First-principles data

* Rb3MgBr5 (I4/mcm): r2SCAN+rVV10 conduction-band effective mass 0.36 mₑ
* Sc$_4$AgAl$_3$ (I4/mmm, No. 139): r2SCAN meta-GGA net spin moment 0.00 μ_B/atom
* BaNbO$_2$N (P4mm, No. 99): HSE06 hybrid DFT calculated E$_g$^dir 3.07 eV, bandgap calculated with spin–orbit coupling (SOC) 2.72 eV; vs experimental value: BaNbO2N (Pm-3m): optical gap 1.82 eV (powder, 298 K, absorption onset, UV-Vis reflectance)
* Na$_4$(SeO$_4$)$_2$·3H$_2$O (Fdd2, No. 43): r2SCAN meta-GGA main component V$_{zz}$ of the EFG tensor at Se -1.11 ×10²¹ V/m², Se quadrupolar asymmetry parameter η$_Q$ 0.92